Simulation summary

## CsLaO2 in P63/mmc, hexagonal
HSE06+BSE results
n_BSE(589 nm): 2.028